## In4As3PS4 (Cm)
r²SCAN results
energy relative to the composition-weighted average of InAsS and InPS in their P21/m forms: -1.003 meV atom⁻¹